First-principles data

We ran DFT-r2SCAN on PbSnRh (#32) (2 + 2 superlattice) and found that its average distance from Pb to its 4 nearest neighbors is 2.878 Å.